Computed values

GGA-PBEsol gives sodium lead cadmium chloride (Na2PbCdCl6) in R3, No. 146 a static dielectric constant of 10.3.